{"compound": "wurtzite ZnO", "space_group": "P63mc", "system": "P on O's site, charge 0, spin 1/2, about C1 symmetry, nucleus: Zn with 3 O at 1.94 to 1.97 Å and 1 P at 2.27 Å, 2.27 Å from the atom with the most spin", "method": "DD-PBE0 on HSE06 geometries", "remark": "the isotropic part lacks core polarization", "isotropic part of the zinc-67 hyperfine coupling [MHz]": 15.8, "⁶⁷Zn anisotropic hyperfine constant b (A∥ = a + 2b) [MHz]": 5.76}